ilmenite-type ZnGeO3: calculated and measured properties

Lattice constant c
- calculated, PBEsol: 13.83 Å
- calculated, PBE: 14.08 Å
- calculated, HSE06: 13.9 Å
- calculated, r2SCAN: 13.85 Å
- experiment: 13.86 Å (ilmenite type, high-pressure phase)

Lattice constant a
- calculated, PBEsol: 4.984 Å
- calculated, r2SCAN: 4.966 Å
- calculated, PBE: 5.043 Å
- calculated, HSE06: 4.962 Å
- experiment: 4.957 Å (ilmenite type, high-pressure phase)